At the GLLB-SC level, NaBiTi2O6 (bismuth sodium titanate) (space group P4mm) (2 GPa) shows a directionally averaged hole effective mass (harmonic mean) of 0.597 m_0. According to DFT-PBE, TiTeO4 (space group Cmmm) (on the lattice of HfTeO4) (remark: doubtful) has a directionally averaged hole effective mass (harmonic mean) of 1.824 m_0. At the DFT (LDA) level, LaLuO3 (space group P3m1) shows a directionally averaged hole effective mass (harmonic mean) of 1.155 m_0. At the PW91 level, TiHfS4 (space group P-4m2) (remark: doubtful: the gap is so narrow that the bands may be inverted) shows a directionally averaged hole effective mass (harmonic mean) of 0.280 m_0.